RPBE//rev-vdW-DF2 run on bond-breaking step that turns adsorbed CHCC into adsorbed CCC plus hydrogen adatom on Co/Si-terminated CoSi2(110) (remark: not checked against measurements) finished: Δ_rE for separately adsorbed species = 0.93 eV